a-SiO2 slab with 4.1 surface OH per nm², reaction [C2H3O2]* + Ru(dmbd)(CO)3 → [C2H3O2]Ru(dmbd)(CO)2* + CO (Ru(dmbd)(CO)3 = tricarbonyl(2,3-dimethylbutadiene)ruthenium) at a full inhibitor layer of acetic acid (bound by AcOH + OH* → C2H3O2* + H2O; 3.4 per nm²), 1.45 nm² supercell, gas pressure 10 Pa by transition-state theory on r2SCAN+rVV10 (remark: not checked against measurements; an unconfirmed saddle; one patch of a glass that a learned potential made; the slab has a lower form; with estimated vibrations) → Arrhenius activation energy for reaction from the adsorbed state (250 °C) 1.69 eV, log10(A / s⁻¹) for the reaction from the adsorbed state at 250 °C 14.2, common logarithm of the forward reaction rate coefficient (per second, from the adsorbed state) at 250 °C -2.2, common logarithm of the rate coefficient for the reverse process (per second) at 250 °C 9.1, log10 of the probability of reaction per gas-surface collision at 250 °C -14.2
a-Si3N4 slab terminated by NH2 (4.3 nm⁻²) and NH (4.3 nm⁻²), reaction N-H* + MoO2Cl2 → N-MoO2Cl* + HCl at a full inhibitor layer of pinacolborane (bound by HBpin + H* → BC6H12O2* + H2; 1.7 per nm²), 1.16 nm² supercell, gas pressure 10 Pa by transition-state theory on optB88-vdW//r2SCAN+rVV10 (remark: not checked against measurements; an unconfirmed saddle; its edge-sharing tetrahedra may be unusually reactive; one patch of a glass that a learned potential made; the slab has a lower form; with estimated vibrations) → Arrhenius activation energy for reaction from the adsorbed state (400 °C) 1.12 eV, common logarithm of the forward reaction rate coefficient (per second, from the adsorbed state) at 400 °C 4.8, log10 of the probability of reaction per gas-surface collision at 400 °C -7.1